Computed values

AgMg2BaGe (I4mm), Zn_Ge, substituted fraction x = 1/5 / TM / density of states within about 0.4 eV of the Fermi level: 0.523 states/eV per atom